Calculated properties

1. MnRuNiAl (F-43m), +0.75% uniaxial strain along [001]: hybrid DFT (HSE06) frequency of the lowest Γ-point optical mode (negative values denote imaginary frequencies) 203.1 cm^-1
2. SrCa₂Cu (P4mm, #99): DFT (PBEsol) room-temperature resistivity 21 μΩ cm
3. Cu₂CdSnS₂Te₂ (Fmm2, #42): v2-sregTM density of states within about 0.2 eV of the Fermi energy 0.048 states/eV per atom
4. La₂AuCuGe₂ (P3m1, #156): hybrid DFT (HSE06) (remark: doubtful: it includes the strain energy of another functional's geometry) enthalpy of formation -0.9 eV/atom